DFT results

PdSrSb(100) slab (No. 109), 4.5 Å film by r2SCAN → computed VBM–CBM gap 0.00 eV
Ni3Ge, (100)-oriented film, about 9 Å thick by r2SCAN → WF 4.78 eV
PdAuIn4 (P4/mmm), (101) surface, 14.9 Å film by r2SCAN → WF 4.12 eV
RbCl (No. 160), S atom occupying a Cl lattice site (S_{Cl}) (site 2 of 2), 7.14% S by CAM-B3LYP → computed occupied-unoccupied gap 5.305 eV, cell spin magnetic moment 1 μ_B